Calculated properties

According to HSE06, In incorporated on the Sn sublattice (InSn) in Heusler ZrRu₂Sn (sublattice concentration 1/8) has a substitutional energy of 0.74 eV.
According to HSE06, B incorporated on the Si sublattice (BSi) (site 2 of 2) in hexagonal HfSiC₂ in P6₃mc (sublattice concentration 1/12) (remark: doubtful: it includes the strain energy of another functional's geometry) has a substitutional energy of 3.75 eV.
At the LDA level, As substituting for S (site 5 of 5) in Mg3Zn5S5Te3 in P3m1 (1 in 15) (remark: doubtful: it includes the strain energy of another functional's geometry) shows a substitutional energy of 2.11 eV.
According to SOGGA, Cd incorporated on the Mg sublattice (CdMg) (next to 12 Mg) in tetragonal Mg₃Sc₂Ru in P4/mmm (sublattice concentration 1/27) (remark: doubtful: it includes the strain energy of another functional's geometry) has a substitutional energy of -0.26 eV.
At the PBEsol level, Au incorporated on the Ir sublattice (AuIr) (site 1 of 3) in orthorhombic Y₂Ir₄NiGa₃ in C222 (sublattice concentration 1/12) shows a substitutional energy of -0.03 eV.
At the SevenNet-0 (machine-learned potential) level, Sn substituting for Ge in stannite Cu2CdGeSe4 in I-42m (1 in 8) shows a substitutional energy of -0.24 eV.
According to N12, Y incorporated on the La sublattice (YLa) in orthorhombic LaRu₂AlO₆ in Pmn2₁ (sublattice concentration 1/4) (remark: doubtful: it includes the strain energy of another functional's geometry) has a substitutional energy of -0.05 eV.
At the r2SCAN+D3(BJ) level, Nb incorporated on the Ti sublattice (NbTi) in trigonal ZrTiSe₃Te in P3m1 (sublattice concentration 1/4) shows a substitutional energy of 1.17 eV.
At the SevenNet-0 (machine-learned potential) level, Ga incorporated on the Mn sublattice (GaMn) (11-fold site) in hexagonal Mn₂Ge in P6₃/mmc (sublattice concentration 1/24) shows a substitutional energy of 0.48 eV.
According to optB88-vdW, Ta incorporated on the Y sublattice (TaY) in tetragonal YB₂C₂ in I4/mcm (sublattice concentration 1/8) (remark: doubtful: it includes the strain energy of another functional's geometry) has a substitutional energy of 3.93 eV.
At the SevenNet-l3i5 (machine-learned potential) level, Sn incorporated on the C sublattice (SnC) (site 3 of 3) in monoclinic ordered Ge₀.₇₅Si₀.₂₅C in Cm (sublattice concentration 1/16) (remark: doubtful: it relaxed to a cell whose proportions differ from the given one's by over 8%) shows a substitutional energy of 0.57 eV.
According to r2SCAN+SOC, Bi substituting for Hg (next to 4 Te) in Hg2Zn5Se2Te5 in P1 (1 in 4) (remark: doubtful: it includes the strain energy of another functional's geometry) has a substitutional energy of 1.60 eV.
At the PBEsol level, Au incorporated on the Pt sublattice (AuPt) in tetragonal SrPtGa₃ in I4mm (sublattice concentration 1/5) shows a substitutional energy of 0.63 eV.
According to HSE06, In substituting for Al in LaAlO3 in Imma (1 in 12) has a substitutional energy of 5.51 eV.
At the PBEsol level, Br incorporated on the Se sublattice (BrSe) in tetragonal Y₅NiSe₄ in I4/m (sublattice concentration 1/12) shows a substitutional energy of 1.00 eV.
According to HSE06, In incorporated on the Zn sublattice (InZn) in tetragonal BaAuZn₂Si in I4mm (sublattice concentration 1/10) has a substitutional energy of -0.09 eV.